Calculated properties

Sr2SiPtO6 [I4/m, no. 87] / N12-SX / calculated smallest direct gap: 2.238 eV